Task: estimate the ωB97M-V//ωB97X-D3(BJ) result for the gas-phase ion-pair formation e⁻ + Cr(CO)4(NCMe) → Cr(CO)4⁻ + MeCN⁺ + e⁻ (NCMe: acetonitrile) (remark: not checked against measurements).
Answer: 0 K thermochemical threshold energy 11.65 eV

Q: What does r²SCAN+rVV10//rev-vdW-DF2 give for the dissociation of adsorbed SiF2CH3 into adsorbed CH3 and SiF2 on Ni/Si-terminated NiSi(010) (lattice parameters b < a < c) (remark: not checked against measurements)?
A: The ΔE_rxn (species adsorbed separately) is -0.52 eV.

Q: What does LAK on r²SCAN geometries give for a Zn atom (bonded to 5 O; to 4 O without the defect; 2.51 Å from the defect) at an O vacancy holding two H (charge +2; as one H on metal and a hydroxyl; the missing O was bonded to 2 Ga and 1 Zn; nearest metals Ga at 1.8 Å, Ga at 1.9 Å, Zn at 2.6 Å, Zn at 3.2 Å and Ga at 3.4 Å) in amorphous In-Ga-Zn-O (In:Ga:Zn = 1:3:6) (remark: such values missed their lab check; a learned potential made the glass)?
A: The nuclear quadrupole coupling constant C_Q of ⁶⁷Zn is 10.3 MHz.

Task: estimate the harmonic transition-state theory on rev-vdW-DF2 result for fluorine-assisted activation H2* + F* → HF* + H* on Rh(111) precovered with 11.9 F per nm² (surface cell area 1.01 nm²) (remark: this method missed its lab check on clean surfaces' barriers; an adsorbed state may be short-lived).
Answer: 300 °C reverse rate constant per site at unit coverages, log10(k/s⁻¹) -3.0

Q: What does HSE06 on r²SCAN geometries give for an O atom (bonded to 1 In and 2 Ga; 2.84 Å from the defect) (the lower in coupling of 2 such) at an O vacancy holding two H (charge 0; as two H on metals; the missing O was bonded to 1 In and 2 Ga; nearest metals Ga at 1.8 Å, In at 2.2 Å, Ga at 2.4 Å, Ga at 3.4 Å and Ga at 3.8 Å) in amorphous In-Ga-Zn-O (In:Ga:Zn = 2:3:1) (remark: such values missed their lab check; a learned potential made the glass)?
A: The ¹⁷O quadrupolar coupling constant C_Q is 4.71 MHz.

Task: estimate the r²SCAN-D4//ωB97X-D3(BJ) result for the gas-phase ion-pair formation e⁻ + Ti(MeCp)H3 → Ti(MeCp)H2⁺ (rearranged) + H⁻ + e⁻ (remark: not checked against measurements).
Answer: 0 K thermochemical threshold energy 8.09 eV

Q: What does r²SCAN+rVV10//rev-vdW-DF2 give for the surface reaction TaI5* → TaI4* + I* over Al-terminated Al3Ta(110) with a preadsorbed I density of 5.7 per nm² (surface cell area 1.4 nm²) (remark: the same calculation in rev-vdW-DF2 missed its lab check on clean surfaces' barriers; the layer rearranges into a higher form than its reference, and a lower one may exist; no saddle was found on the path; it binds differently on the clean surface)?
A: The coverage-induced shift of the proposed path's energy maximum (vs. clean surface, gas-phase reference) is 2.39 eV.

Task: estimate the r²SCAN on PBEsol geometries result for amorphous Ru54W36N10 (melt-quenched) (remark: not fully relaxed; a learned potential made the glass).
Answer: approximate relative weight of Ru states in the projected DOS at E_F 68 %, approximate relative weight of W states in the projected DOS at E_F 31 % and approximate relative weight of N states in the projected DOS at E_F 1 %